Ga4NP3 (P3m1, no. 156), external pressure of 6 GPa by DFT-PBEsol -> calculated energy gap 0.00 eV
Pt5NiCu4 (P4/mmm, no. 123) by DFT (LDA) -> N(E) within ~0.2 eV of EF 1.055 states/eV per atom, near-EF spin polarization -14.89 %, maximum spin magnetic moment on a single atom 0.630 μ_B
HfVRuNi (P4mm, no. 99) by SevenNet-l3i5 (machine-learned potential) -> formation energy from the elements -0.44 eV per atom
Cs2Au2HfSe4 (C222, no. 21) by DFT-PBEsol -> effective mass of electrons 0.23 mₑ
C18H16N4O2 (P-1, no. 2), external pressure of 6 GPa by HSE06+D3(BJ) -> effective mass of electrons 3.62 mₑ
Sr2RhZnN (P4/mmm) by DFT-PBEsol -> elastic stiffness constant C33 294.0 GPa, elastic stiffness constant C44 30.60 GPa, Poisson's ratio (Voigt–Reuss–Hill average) 0.270, aggregate compressional wave velocity VP 4.650 km s⁻¹, aggregate shear-wave velocity VS 2.610 km s⁻¹, θD from the mean sound velocity 311.5 K
In3AlP2Sb2 (P-4m2) by mBEEF -> formation energy from the elements -0.27 eV per atom
Y2Ni3MnGe4 (P-4m2), -1.6% biaxial strain in the (001) plane by MACE-MPA-0 (machine-learned potential) -> strain energy per atom 3.259 meV/atom, mean in-plane stress (negative in compression) -2.003 GPa
C25H23NO (C2, no. 5) by DD-r²SCANH -> calculated smallest direct gap 3.891 eV
HfTi2Pt4Sb4 (Ama2, no. 40) by DFT-HSE06 -> crystallographic density Dx 10.81 g cm⁻³, average nearest-neighbour interatomic distance 2.622 angstrom, lattice constant a 8.801 angstrom, lattice constant b 8.800 angstrom, cell parameter along the c axis 12.23 angstrom
Cr2Ta2C3 (C2/m, no. 12) by EV93 -> N(E) within ~0.2 eV of EF 0.478 states/eV per atom
ordered CoPdGe0.5Si0.5 (P4mm, no. 99) by DFT-PBEsol -> formation energy from the elements -0.16 eV per atom
Hf8V3CrIr4 (Pm-3m, no. 221) by DFT-r2SCAN -> crystallographic density Dx 14.40 g cm⁻³, average nearest-neighbour interatomic distance 2.796 angstrom, lattice constant a 6.518 angstrom, average nearest-neighbor distance at the 8-coordinate Hf site 2.823 angstrom
TiSe2 (titanium diselenide) (P63mc, no. 186), +0.8% biaxial strain parallel to (0001) by DFT (LDA) (remark: doubtful: the average over energy may be far from the value at the Fermi level itself, and can even change the other way) -> N(E) within ~0.2 eV of EF 0.353 states/eV per atom
KSmS2 (R-3m) by DFT-PBEsol -> elastic stiffness constant C12 25.82 GPa, elastic stiffness constant C13 24.64 GPa, elastic stiffness constant C33 63.07 GPa, elastic stiffness constant C44 24.23 GPa, maximum spin magnetic moment on a single atom 5.229 μ_B, Poisson's ratio (Voigt–Reuss–Hill average) 0.263
W4CuAgGa2 (Pm, no. 6), under biaxial strain of +3% in the (001) plane, other dimensions fixed by DFT-PBEsol -> N(E) within ~0.2 eV of EF 0.496 states/eV per atom, strain energy per atom 35.73 meV/atom, mean in-plane stress (negative in compression) 11.12 GPa